First-principles data

With DFT-r2SCAN, we obtain for CuMoO4 [Cmcm] a maximum atomic magnetic moment μ_max of 0.67 μB, a volume magnetization μ0M of 0.00 T and an energy advantage of parallel spin alignment over the best alternative arrangement of -23 meV per magnetic atom.
Calculations on MnTiV4O14 [R-3] with r²SCAN+U yield a maximum atomic magnetic moment μ_max of 2.52 μB, a volume magnetization μ0M of 0.00 T and an energy advantage of parallel spin alignment over the best alternative arrangement of -3.9 meV per magnetic atom.
Calculations on VS [P63/mmc] with DFT-r2SCAN yield a maximum atomic magnetic moment μ_max of 2.22 μB, a volume magnetization μ0M of 0.00 T and an energy advantage of parallel spin alignment over the best alternative arrangement of -353 meV per magnetic atom.
With r²SCAN+rVV10, we obtain for Na6BiS2 [P-3m1] (remark: the magnetic order is undecided) a maximum atomic magnetic moment μ_max of 0.09 μB, a volume magnetization μ0M of 0.01 T, an absolute spin polarisation at the Fermi level of 3 % and an energy advantage of parallel spin alignment over the best alternative arrangement of 0.0 meV per magnetic atom.
Calculations on Fe5Al4O2N3 [P-4m2] with DFT-r2SCAN (remark: the magnetic order is undecided) yield a maximum atomic magnetic moment μ_max of 2.94 μB, a volume magnetization μ0M of 1.03 T, an absolute spin polarisation at the Fermi level of 69 % and an energy advantage of parallel spin alignment over the best alternative arrangement of 0.0 meV per magnetic atom.
With DFT-r2SCAN, we obtain for SrFeO4 [P21/c] a maximum atomic magnetic moment μ_max of 1.27 μB, a volume magnetization μ0M of 0.00 T and an energy advantage of parallel spin alignment over the best alternative arrangement of -5 meV per magnetic atom.
Calculations on Cr4Sb2O9 [C2/c] with r²SCAN+U yield a maximum atomic magnetic moment μ_max of 2.41 μB, a volume magnetization μ0M of 0.00 T and an energy advantage of parallel spin alignment over the best alternative arrangement of -51 meV per magnetic atom.
Calculations on Cs6Cu3MnTa2Se4S8 [Fddd] with DFT-r2SCAN (remark: the magnetic order is undecided) yield a maximum atomic magnetic moment μ_max of 2.47 μB, a volume magnetization μ0M of 0.00 T and an energy advantage of parallel spin alignment over the best alternative arrangement of 0.0 meV per magnetic atom.